Simulation summary

When L12 AlCu3 (Pm-3m) is calculated with EAM (force field), the elastic Debye temperature is 398.8 K.

We ran PET-OMat-S (machine-learned potential) on TiTa2VO8 (P2/m) and found that its elastic Debye temperature is 501.0 K.

When Pd4Se3S5 (R3) is calculated with PET-OMat-S (machine-learned potential), the elastic Debye temperature is 176.5 K.

When In4PAs3 (Amm2) is calculated with LDA (remark: doubtful), the elastic Debye temperature is 242.8 K.

When Fe3Co2Ni7 (P2/m) is calculated with MACE-MPA-0 (machine-learned potential), the elastic Debye temperature is 505.0 K.

When PdSeS (P213) is calculated with PET-OMAD-S (machine-learned potential), the elastic Debye temperature is 217.2 K.

We ran rigid-ion Morse (force field) on SnGe2O6 (C2) and found that its elastic Debye temperature is 237.0 K.